According to hybrid DFT (HSE06), inverse spinel Mg2SnO4 (Imma, No. 74) has a computed Eg of 4.48 eV. According to r2SCAN0, orthorhombic KCa23BiZr3O32 (Amm2, No. 38) has a computed Eg of 5.15 eV. According to DFT (r2SCAN), monoclinic Y2ScIrW2O12 (P2_1, No. 4) has a computed Eg of 1.26 eV. According to r2SCANh, Sr2TeS (R-3m) has a computed Eg of 2.58 eV. According to DFT-PBEsol, RbZr2OTe2 (P4/mmm) has a computed Eg of 0.00 eV. At the hybrid DFT (HSE06) level, GdCu8Mg3AlSi3Te4Se12 (Pm) shows a computed Eg of 1.77 eV. At the DD-RSH-CAM with spin-orbit coupling level, ilmenite-type MgSnO3 (R-3, No. 148) shows a computed Eg of 6.03 eV. As measured, MgSnO3 (phase not stated) has an optical gap of 3.38 eV (film, direct allowed, spray-deposited from 1:1 Mg:Sn solution, annealed at 500 C, Tauc plot). According to HSEsol, rhombohedral BeIn15As15S (R3m, No. 160) has a computed Eg of 0.60 eV. According to DFT (r2SCAN), rhombohedral ZnGe(BO3)2 (R-3, No. 148) has a computed Eg of 4.77 eV. According to DD-r2SCANH with spin-orbit coupling, ZrAs2O7 (P21) has a computed Eg of 8.22 eV. According to hybrid DFT (HSE06), rhombohedral Ni3MnO6 (R3, No. 146) has a computed Eg of 2.44 eV. At the DFT (r2SCAN) level, BaAgF6 (R-3m) shows a computed Eg of 0.00 eV.